First-principles data

According to BLYP, an intermetallic MnIr<sub>4</sub>(001) slab in #87 (5.7 Å film) (remark: not the ground state; doubtful: it includes the strain energy of another functional's geometry) has a surface energy γ of 2.34 J/m2.
According to vdW-DF-cx, an intermetallic Ru<sub>4</sub>Ir<sub>4</sub>Co(110) slab in #139 (11.3 Å film) (remark: doubtful: it includes the strain energy of another functional's geometry) has a surface energy γ of 3.94 J/m2.
At the DFT-LDA level, the (001) surface of potassium zirconium fluoride (KZrF<sub>5</sub>) in #71 (9.1 Å film) (remark: doubtful: it includes the strain energy of another functional's geometry) shows a surface energy γ of 0.23 J/m2.
According to mBEEF, an intermetallic VNi<sub>2</sub>Ga(110) slab in #225 (8.1 Å film) (remark: doubtful: it includes the strain energy of another functional's geometry) has a surface energy γ of 2.02 J/m2.
According to SevenNet-l3i5 (machine-learned potential), the YMn6Ge6(10-11) surface in P6/mmm (7.7 Å thin film) has a surface energy γ of 1.29 J/m2.
According to HISS, an intermetallic PdNi<sub>2</sub>Sn<sub>4</sub>(0001) slab in #166 (8.9 Å film) (remark: doubtful: it includes the strain energy of another functional's geometry) has a surface energy γ of 1.05 J/m2.
At the AM05 level, the (001) surface of NiV2S4 in C2/m (15.6 Å film) (remark: doubtful: it includes the strain energy of another functional's geometry) shows a surface energy γ of 1.78 J/m2.
According to DFT (PBEsol), an orthorhombic perovskite ScSmO<sub>3</sub>(100) slab (8.6 Å film) has a surface energy γ of 1.15 J/m2.
According to PET-OMat-S (machine-learned potential), a WTi<sub>5</sub>Ge<sub>2</sub>Si<sub>2</sub>(010) slab in #65 (6.5 Å film) has a surface energy γ of 1.18 J/m2.
According to PET-OMAD-S (machine-learned potential), the (001) surface of InSb in P42/mnm (11.6 Å film) has a surface energy γ of 0.39 J/m2.
At the MACE-MPA-0 (machine-learned potential) level, the (001) surface of scandium nickel phosphide (ScNi<sub>8</sub>P<sub>2</sub>) in #12 (13.4 Å film) shows a surface energy γ of 2.08 J/m2.
According to BEEF-vdW, the (100) surface of francium cadmium phosphide (FrCdP) in #129 (9.0 Å film) has a surface energy γ of 0.36 J/m2.
At the HSE06 hybrid DFT level, the (001) surface of titanium vanadium nitride (Ti<sub>3</sub>V<sub>2</sub>N<sub>4</sub>) in #12 (12.4 Å film) (remark: doubtful: it includes the strain energy of another functional's geometry) shows a surface energy γ of 2.74 J/m2.
According to r²SCAN+SOC, an Ir<sub>2</sub>LaGeSi(100) slab in #107 (16.5 Å film) (remark: doubtful: it includes the strain energy of another functional's geometry) has a surface energy γ of 1.60 J/m2.
According to DFT-LDA, the (11-20) surface of AuCuSnBi in P3m1 (4.4 Å film) (remark: doubtful: it includes the strain energy of another functional's geometry) has a surface energy γ of 0.69 J/m2.
According to r2SCAN meta-GGA, an intermetallic Hf<sub>5</sub>Fe<sub>4</sub>Ga(110) slab in #123 (8.8 Å film) (remark: doubtful) has a surface energy γ of 2.01 J/m2.
According to HISS, an intermetallic ScHfIr<sub>2</sub>(110) slab in #123 (6.6 Å film) (remark: doubtful: it includes the strain energy of another functional's geometry) has a surface energy γ of 2.29 J/m2.
At the r2SCAN meta-GGA level, a V<sub>2</sub>CS(11-20) slab in #166 (7.6 Å film) shows a surface energy γ of 2.17 J/m2.
At the HSE06 hybrid DFT level, an intermetallic FeCoPt(100) slab in #107 (6.7 Å film) (remark: doubtful: it includes the strain energy of another functional's geometry) shows a surface energy γ of 2.16 J/m2.
According to PET-MAD-S 1.6 (machine-learned potential), an intermetallic Ag<sub>8</sub>Cu(001) slab in #2 (6.1 Å film) has a surface energy γ of 1.13 J/m2.
At the DFT (PBEsol) level, the (100) surface of niobium silicide (Nb<sub>3</sub>Si<sub>2</sub>) in #127 (16.8 Å film) shows a surface energy γ of 2.70 J/m2.
At the HSE06 hybrid DFT level, an intermetallic VPd(001) slab in #129 (5.9 Å film) (remark: doubtful: it includes the strain energy of another functional's geometry) shows a surface energy γ of 1.68 J/m2.
According to HSE12, the (010) surface of KCl2 in C2/m (8.6 Å film) (remark: doubtful: it includes the strain energy of another functional's geometry) has a surface energy γ of 0.26 J/m2.
According to DFT-LDA, an intermetallic Nb<sub>2</sub>Ru(10-10) slab in #164 (3.9 Å film) (remark: doubtful: it includes the strain energy of another functional's geometry) has a surface energy γ of 2.88 J/m2.